Compound & Symmetry & System & experiment & Method & Remark & Specific surface energy [J/m2] \\
\hline
Sb$_4$Se$_3$Te$_3$ & C2/m & (010) surface, slab thickness = 6.2 Å & - & PET-OMat-S (machine-learned potential) & - & 0.36 \\
SrPd$_2$As$_2$ & I4/mmm & (100) surface, slab thickness = 6.5 Å & - & SevenNet-0 (machine-learned potential) & - & 0.51 \\
C49 TiSi2 & Cmcm & (100) surface, 3.5 Å film & - & PET-OMAD-S (machine-learned potential) & - & 2.17 \\
Zr3C2N & P-31m & (10-10) surface, 9.7 Å film & - & DFT-r2SCAN & doubtful: it includes the strain energy of another functional's geometry & 2.83 \\
MgZnTe$_2$ & R3m & (11-20) surface, slab thickness = 8.8 Å & - & DFT-PBE & doubtful: it includes the strain energy of another functional's geometry & 0.25 \\
hcp silver & - & (0001) surface, slab thickness = 9.5 Å & Ag (Fm-3m): mean surface energy 1.14 J/m² & DFT-r2SCAN & doubtful: it includes the strain energy of another functional's geometry & 0.88 \\
BaNa2S2 & P-3m1 & (11-20) surface, 11.4 Å film & - & DFT-PBE & doubtful: it includes the strain energy of another functional's geometry & 0.52 \\
CaMg$_2$Sb$_2$ & P-3m1 & (0001) surface, slab thickness = 15.2 Å & - & PET-MAD-S 1.6 (machine-learned potential) & - & 0.60 \\
Pd$_3$Ni & C2/c & (001) surface, slab thickness = 6.6 Å & - & DFT (LDA) & doubtful: it includes the strain energy of another functional's geometry & 1.93 \\
Au3In2Ga4 & P-3m1 & (10-10) surface, 7.7 Å film & - & MACE-MPA-0 (machine-learned potential) & - & 0.64 \\
In$_6$P$_3$SbAs$_2$ & P31m & (10-10) surface, slab thickness = 6.4 Å & - & r²SCAN+rVV10 & - & 0.69 \\
Sn$_3$Ge$_3$SeS$_2$Te$_3$ & Cm & (010) surface, slab thickness = 18.6 Å & - & DFT-PBEsol & - & 0.34 \\
GaAlN$_2$ & P3m1 & (11-20) surface, slab thickness = 9.4 Å & - & PBE+D3(BJ) & doubtful: it includes the strain energy of another functional's geometry & 2.37 \\
γ''-iron mononitride & - & (110) surface, slab thickness = 7.4 Å & - & DFT (LDA) & doubtful & 1.96 \\
cadmium sulfide & P6$_3$mc & (10-10) surface, slab thickness = 3.6 Å & - & PET-MAD-S 1.6 (machine-learned potential) & - & 0.35 \\
chalcopyrite magnesium silicon nitride & I-42d & (110) surface, slab thickness = 8.1 Å & - & DFT-PBEsol & - & 2.22 \\
rhombohedral antimony & - & (10-11) surface, slab thickness = 10.8 Å & - & DFT-PBE & - & 0.28 \\
rock-salt titanium carbide & Fm-3m & (001) surface, slab thickness = 12.9 Å & TiC (Fm-3m): mean surface energy 1.19 J/m² (polycrystal) & BLYP & - & 1.23 \\
Pd$_2$GeSi & P2$_1$ & (100) surface, slab thickness = 9.9 Å & - & DFT-r2SCAN & doubtful: it includes the strain energy of another functional's geometry & 0.63 \\
zinc oxide & F-43m & (110) surface, slab thickness = 8.0 Å & - & DFT-PBEsol & - & 1.05 \\
Ca2N & R-3m & (11-20) surface, 5.3 Å film & - & DFT-PBEsol & - & 0.95 \\
MgZnO$_2$ & P4/mmm & (110) surface, slab thickness = 10.7 Å & - & SevenNet-l3i5 (machine-learned potential) & - & 0.68 \\
TiV$_3$O$_8$ & Immm & (001) surface, slab thickness = 9.8 Å & - & DFT-PBE & - & 0.37 \\
Ga$_2$Al$_2$P$_3$As & Cm & (010) surface, slab thickness = 9.8 Å & - & PET-OMat-S (machine-learned potential) & - & 0.77 \\